Computed values

At the HISS level, an O vacancy with added 2 H near the interface of amorphous SiO2 on amorphous InGaZnO4 (model 2) (a-SiO2 side of interface 1, d = 1.7 Å) (remark: one site in one model; includes a wider rearrangement of the stack; the passivant doesn't stay bonded at the defect; an unsure charge correction; its depth differs with its charge; not checked against measurements) shows an E_bind(2 H) referenced to free atoms, positive for binding, at E_F = E_V of a-InGaZnO4 of 12.22 eV and a total detachment energy of 2 H to free atoms, Fermi level at midgap of amorphous InGaZnO4 of 8.67 eV.